First-principles data

At the PBEsol level, the Hf2TiGe2 (101) surface (space group P4/mbm) (t_film = 9.8 Å) shows a WF of 3.9 eV.
According to PBEsol, a Sb_Cr center (14-fold site) in Cr (space group Pm-3n) (substituted fraction x = 1/32) has a density of states within about 0.4 eV of the Fermi energy of 0.861 states/eV per atom.